According to HSE06 hybrid DFT, LaCu2InO4 (P-1) has a calculated max. energy gap near E<sub>F</sub> of 2.489 eV and a calculated HOMO-LUMO gap of 2.489 eV.

At the GGA-PBE level, neutral interstitial F in ordered Ge<sub>0.25</sub>Si<sub>0.75</sub>O<sub>2</sub> (Cmmm, #65) (24 atoms per supercell) shows a calculated max. energy gap near E<sub>F</sub> of 1.916 eV and a calculated HOMO-LUMO gap of 1.321 eV.